Q: What does PBE give for monoclinic SnGeSb4Te8 in Cm (+2% strain along the [001] axis, no transverse cell relaxation)?
A: The mean nearest-neighbour (NN) spacing is 2.877 Å, the distance from tin to the closest atom in its first coordination shell is 2.914 Å and the distance from Sn to its farthest first-shell neighbor is 3.514 Å.

Q: What does HSE06@PBE give for monoclinic YInGaN3 in C2/m (at 3 GPa)?
A: The calculated bandgap energy is 1.66 eV.